{"compound": "kesterite Cu2MnGeS4", "method": "GGA-PBEsol", "computed Eg [eV]": 0.61, "measured": "Cu2MnGeS4 (Pmn21): band gap 1.9 eV"}
{"compound": "Co2PtPdSi2", "space_group": "P4mm", "system": "+1.5% uniaxial strain along [110]", "method": "GGA-PBEsol", "average volume per atom [Å³/atom]": 12.5}
{"compound": "WMoSiGe3", "space_group": "Cm", "system": "-1% uniaxial strain along [100]", "method": "r²SCAN", "lowest zone-center optical phonon frequency (negative if imaginary) [1/cm]": 127.8}
{"compound": "Ni2AgIn", "space_group": "P4/mmm", "method": "HSE", "average volume per atom [Å³/atom]": 14.4}
{"compound": "Heusler Co2MnGa", "system": "+1.6% axial strain along [110] at fixed cross-section", "method": "HSE", "DOS within ~0.2 eV of EF [states/eV per atom]": 0.262, "spin polarisation in the vicinity of the Fermi level [%]": -4.94, "maximum site-projected spin moment [Bohr magnetons]": 4.020, "measured": "unstrained Co2MnGa (L21, Fm-3m): ordered moment 3 μB (for Mn)"}
{"compound": "CdZn3Se3Te", "space_group": "Cm", "method": "GGA-PBEsol", "computed Eg^dir [eV]": 0.314}
{"compound": "Mn6N", "space_group": "P-31m", "system": "ε_biax = +1.6% in the (0001) plane", "method": "r²SCAN", "DOS within ~0.2 eV of EF [states/eV per atom]": 1.035, "ΔE vs. the undeformed cell [meV per atom]": 7.973, "mean in-plane stress (negative in compression) [GPa]": 7.830}
{"compound": "MoIr2Al", "space_group": "P4/mmm", "method": "AM05", "computed Eg [eV]": 0.00}
{"compound": "Ta4Si3GeS4", "space_group": "I-42m", "method": "rVV10", "average volume per atom [Å³/atom]": 16.3}
{"compound": "Na3La2AcTe6", "space_group": "C2/m", "method": "r²SCAN", "total (electronic + ionic) dielectric constant": 14.2}
{"compound": "Cd2HgZnSe3S", "space_group": "Pmm2", "method": "optB88-vdW", "remark": "doubtful: it includes the strain energy of another functional's geometry", "ΔHf [eV/atom]": -0.52}
{"compound": "SrGa2Ge2O8", "space_group": "P-3", "method": "LC-ωPBE", "computed Eg [eV]": 10.62}
{"compound": "RbH2SeI", "space_group": "Pmma", "method": "r²SCAN", "average volume per atom [Å³/atom]": 33.8}
{"compound": "Pt5In", "space_group": "P-62m", "method": "GGA-PBEsol", "lowest zone-center optical phonon frequency (negative if imaginary) [1/cm]": 61.42}
{"compound": "CaCu2SiTe4", "space_group": "I-42m", "method": "HSE", "ΔHf [eV/atom]": -0.54}
{"compound": "CsSrIrH6", "space_group": "F-43m", "method": "GGA-PBEsol", "lowest zone-center optical phonon frequency (negative if imaginary) [1/cm]": 67.37, "average electronic part of the relative permittivity": 3.715, "static refractive index n(0) averaged over directions": 1.927, "double refraction (ne − no)": 0.000}
{"compound": "AgGaCl3Br", "space_group": "P1", "method": "HISS", "remark": "without LO-TO splitting", "top zone-centre optical mode [1/cm]": 374}
{"compound": "Ag2HgSiSSe3", "space_group": "Cm", "method": "HSE", "lowest zone-center optical phonon frequency (negative if imaginary) [1/cm]": 23.86}
{"compound": "Zn6S2TeSe3", "space_group": "P1", "system": "-0.75% [001] uniaxial strain", "method": "GGA-PBEsol", "remark": "without LO-TO splitting", "top zone-centre optical mode [1/cm]": 312}
{"compound": "manganese metasilicate (MnSiO3)", "space_group": "R-3", "system": "ε_biax = -0.8% in the (0001) plane", "method": "r²SCAN", "net magnetic moment μ [μB per atom]": 0.00}
{"compound": "Ba2LiMgAu4Zn4", "space_group": "C2/m", "method": "vdW-DF3-opt1", "DOS within ~0.4 eV of EF [states/eV per atom]": 0.456}
{"compound": "CrB-type YGe", "method": "PET-OMAD-S (machine-learned potential)", "remark": "without LO-TO splitting", "top zone-centre optical mode [1/cm]": 207}
{"compound": "In3Al2As4Sb", "space_group": "R3m", "method": "r²SCAN", "average volume per atom [Å³/atom]": 27.4}
{"compound": "MgZn5S2Te4", "space_group": "Cm", "method": "r²SCAN", "ΔHf [eV/atom]": -0.77}